Simulation summary

rock-salt SrO (Fm-3m), +2.25% biaxial strain in the (001) plane by GGA-PBEsol -> electron effective mass 0.51 m₀ [experiment: unstrained SrO (Fm-3m): electron mass 0.77 m_e (polaron, Hall mobility)]